Calculated properties

Within diffusion Monte Carlo on cohesion (with LDA's fixed nodes, against r2SCAN+rVV10), ScI2Br (No. 12) is found to have a diffusion Monte Carlo correction to the cohesive energy of -0.20 eV/atom.

ScSbS3 (No. 11) was studied in r2SCAN+rVV10, where its heat of formation equals -1.22 eV/atom.